{"formula": "bare (-111) surface of monoclinic HfO2", "case": "reaction WCl5 → WCl4* + Cl* (dissociative adsorption), lateral cell area of 1.31 nm²", "xc": "rev-vdW-DF2//r2SCAN+rVV10", "remark": "not checked against measurements", "reactant adsorption energy (negative if bound) [eV]": -3.16, "product energy referenced to the separated reactants [eV]": -3.27, "reaction energy at the most stable site found, from separated reactants to product [eV]": -3.41}